DFT results

Compound	Symmetry	System	Method	Remark	Result
Rh4NiZn	C2/m	-	MS-B86bl	-	mean density of states in a window of roughly ±0.2 eV centred on EF 1.329 states/eV per atom
orthorhombic dicalcium plumbide (Ca₂Pb)	Pnma, No. 62	(100) facet, 14.7 Å film	r2SCAN	-	E_vac − E_CBM 2.18 eV
magnesium indium arsenide MgIn₂As₂	-	(101̄0) slab, about 10 Å thick (on the ordered crystal's own axes), with Al for the outermost In	WC	doubtful	mean density of states in a window of roughly ±0.2 eV centred on EF 0.573 states/eV per atom
(112̄0) rhombohedral barium strontium rhodium germanide BaSrRhGe surface	R3m, No. 160	8.6 Å film	r2SCAN+SOC	-	mean density of states in a window of roughly ±0.2 eV centred on EF 0.646 states/eV per atom
(001) monoclinic intermetallic Sr₃Au₂Sn₂ surface	C2/m, No. 12	15.1 Å film	HSE06	-	mean density of states in a window of roughly ±0.2 eV centred on EF 0.645 states/eV per atom
(110) tetragonal intermetallic MoNi₂Zn surface	P4/mmm, No. 123	7.4 Å film	r2SCAN	-	work function 4.48 eV
tetragonal intermetallic Pt₃Cu₂Al₁₀	I4/mmm, No. 139	neutral v(Al) defect (next to 6 Al, 2 Cu and 2 Pt), 30-atom cell, from the pure elements	r2SCAN+SOC	doubtful: it includes the strain energy of another functional's geometry	formation energy E_f 2.46 eV
tetragonal intermetallic MgZrNi₂	P4/mmm, No. 123	-	PBEsol+DMFT	-	largest persistent d-electron local moment in the paramagnet 0.075 μ_B; largest instantaneous d-shell moment m_inst 0.984 μ_B; mass enhancement m*/m 1.195
(112̄0) rhombohedral SrBaNCl surface	R3m, No. 160	7.9 Å film	PBEsol	-	E_vac − E_VBM 2.35 eV
(112̄0) hexagonal tungsten molybdenum germanide WMoGe₂ surface	P6̄m2, No. 187	9.5 Å film	optB88-vdW	doubtful: it includes the strain energy of another functional's geometry	surface energy 1.93 J/m2
SrH12O6Cl2	P321	Te substituting for Cl, 1 in 4	vdW-DF-cx	-	cell spin magnetic moment 1 μ_B; maximum spin magnetic moment on a single atom 0.439 μ_B
tetragonal intermetallic Nb₂FeNiSn₂	I4̄2d, No. 122	-	evGW@r2SCAN	-	calculated energy band gap 0.29 eV
cubic intermetallic LaAg₄Sn	F4̄3m, No. 216	neutral v(La) defect, 24-atom cell, from the pure elements	AM05	doubtful: it includes the strain energy of another functional's geometry	formation energy E_f 2.38 eV
hexagonal lutetium iron boride LuFe₄B	P6/mmm, No. 191	neutral v(Lu) defect (20-fold site), 36-atom cell	r2SCAN	-	mean density of states in a window of roughly ±0.4 eV centred on EF 0.576 states/eV per atom; spin polarization ratio near the Fermi energy -42.95 %; cell spin magnetic moment 50.94 μ_B; maximum spin magnetic moment on a single atom 2.847 μ_B
orthorhombic intermetallic Au₅Cu₃Ni	Fmm2, No. 42	-	r2SCAN	-	mean density of states in a window of roughly ±0.4 eV centred on EF 0.411 states/eV per atom
SnGeS3	P21/c	sheet, 2 layers	sX-LDA	-	E_vac − E_VBM 5.94 eV
monoclinic Hg₂ZnMgSTe₃	Pm, No. 6	-	PBEsol	-	density 6.289 g/cm3; mean distance to the closest neighbouring atom 2.584 angstrom; length of lattice vector a 7.506 angstrom; lattice parameter b 4.414 angstrom; length of lattice vector c 7.597 angstrom; β (conventional cell) 108.2 degrees
triclinic tantalum copper germanide Ta₅Cu₄Ge₄	P1̄, No. 2	-	PBEsol	doubtful: it relaxed to a cell whose proportions differ from the given one's by over 8%	mean density of states in a window of roughly ±0.4 eV centred on EF 0.300 states/eV per atom
rhombohedral zirconium titanium sulfide Zr₃TiS₈	R3̄m, No. 166	isolated sheet, 2 layers	r2SCAN+rVV10	-	E_vac − E_CBM 5.70 eV
BaO	P63/mmc	(10-10) surface, 3.9 Å film	r2SCAN	-	surface energy 0.42 J/m2
cubic strontium zirconium aluminum oxide Sr₂ZrAlO₆	Fm3̄m, No. 225	-	optB88-vdW	-	mean density of states in a window of roughly ±0.4 eV centred on EF 0.472 states/eV per atom
orthorhombic rubidium vanadium fluoride Rb₂VF₅	Immm, No. 71	-	PBEsol	-	calculated energy band gap 0.00 eV
EuIrAl4Si2	P4/mmm	Sr substituting for Eu, 1 in 4	PBEsol	-	mean density of states in a window of roughly ±0.4 eV centred on EF 0.484 states/eV per atom; spin polarization ratio near the Fermi energy 47.80 %; cell spin magnetic moment 20.31 μ_B; maximum spin magnetic moment on a single atom 6.738 μ_B
Ti4CO5	C2/m	-	MACE-MPA-0 (machine-learned potential)	-	enthalpy of formation -2.68 eV atom⁻¹